First-principles data

Cd3HgSe2Te2 (Pmm2) by DFT (LDA) => average volume per atom 30.3 Å3/atom
trigonal Pb2CdSeTe2 (P-3m1) by r2SCAN+SOC => average volume per atom 30.6 Å3/atom
monoclinic SnSi2O6 (C2), biaxially strained by -1.6% in the (001) plane by DFT-PBE => average volume per atom 14.5 Å3/atom
hexagonal Pd2Ge (P63/mmc) by rev-vdW-DF2 => average volume per atom 15.4 Å3/atom